[r2SCAN on r2SCAN+rVV10 geometries] silylated SiO2 (α-cristobalite, (101) face) with 2.4 –OSi(CH₃)₃ and 2.4 residual OH per nm², C atom (in C5H10O2; bonded to 3 H and C; one of 3 alike) of reacted tBuCOOH (turned into C6H13O2 (with CH3 from the slab, on Si)), coverage 0.61 per nm² (remark: one of several forms of this termination; other products may be lower): ground-state Bader charge of C = 0.00 e, QTAIM charge of C in the presence of the core hole, including the hole's charge = -1.12 e, screening electrons gained by the adsorbate with the core hole (Bader count, which overstates charge transfer) = 0.17, initial-state ΔBE(C 1s) range across like atoms (max − min) = 0.07 eV